Calculated properties

[r2SCAN+rVV10] tetragonal BiAg₃Ba₂Sb₄ (space group No. 115): absorption cross section per unit volume of a small sphere in water from 400 to 700 nm = 15 μm²/μm³, absorption cross section per unit volume of a small sphere in water from 700 to 1350 nm = 6.1 μm²/μm³
[r²SCAN] La2Pd6Ge (space group R-3m): absorption cross section per unit volume of a small sphere in water from 400 to 700 nm = 15 μm²/μm³, absorption cross section per unit volume of a small sphere in water from 700 to 1350 nm = 7.0 μm²/μm³
[r²SCAN] orthorhombic AuPdCa (space group No. 74): absorption cross section per unit volume of a small sphere in water from 400 to 700 nm = 23 μm²/μm³, absorption cross section per unit volume of a small sphere in water from 700 to 1350 nm = 4.5 μm²/μm³
[r²SCAN] hexagonal tricopper silicide (Cu₃Si) (space group No. 194): absorption cross section per unit volume of a small sphere in water from 400 to 700 nm = 15 μm²/μm³, absorption cross section per unit volume of a small sphere in water from 700 to 1350 nm = 8.2 μm²/μm³
[r²SCAN] orthorhombic AuCa₄ (space group No. 43): absorption cross section per unit volume of a small sphere in water from 400 to 700 nm = 76 μm²/μm³, absorption cross section per unit volume of a small sphere in water from 700 to 1350 nm = 5.6 μm²/μm³
[r²SCAN] monoclinic Y₅LaP₆ (space group No. 12): absorption cross section per unit volume of a small sphere in water from 400 to 700 nm = 12 μm²/μm³, absorption cross section per unit volume of a small sphere in water from 700 to 1350 nm = 4.2 μm²/μm³
[r²SCAN] orthorhombic In₃ZnRhLa (space group No. 51): absorption cross section per unit volume of a small sphere in water from 400 to 700 nm = 15 μm²/μm³, absorption cross section per unit volume of a small sphere in water from 700 to 1350 nm = 3.6 μm²/μm³
[r²SCAN] orthorhombic Ru₅Sc₆As (space group No. 71): absorption cross section per unit volume of a small sphere in water from 400 to 700 nm = 14 μm²/μm³, absorption cross section per unit volume of a small sphere in water from 700 to 1350 nm = 6.2 μm²/μm³
[r²SCAN] monoclinic GaZn₂Hf₂ (space group No. 12): absorption cross section per unit volume of a small sphere in water from 400 to 700 nm = 17 μm²/μm³, absorption cross section per unit volume of a small sphere in water from 700 to 1350 nm = 5.6 μm²/μm³
[r²SCAN] monoclinic Fe₂Ca₂C₃ (space group No. 12): absorption cross section per unit volume of a small sphere in water from 400 to 700 nm = 13 μm²/μm³, absorption cross section per unit volume of a small sphere in water from 700 to 1350 nm = 8.6 μm²/μm³
[r²SCAN] TiNi7 (space group Fm-3m): absorption cross section per unit volume of a small sphere in water from 400 to 700 nm = 11 μm²/μm³, absorption cross section per unit volume of a small sphere in water from 700 to 1350 nm = 3.2 μm²/μm³
[r²SCAN] tetragonal FeCeGe₃ (space group No. 107): absorption cross section per unit volume of a small sphere in water from 400 to 700 nm = 12 μm²/μm³, absorption cross section per unit volume of a small sphere in water from 700 to 1350 nm = 4.4 μm²/μm³